Calculated properties

LDA run on InAlO3 in C2/m finished: mean electron effective mass = 0.27 electron masses
PBE0@PBE run on YIn5N6 in P-3m1 finished: theoretical band gap = 1.9 eV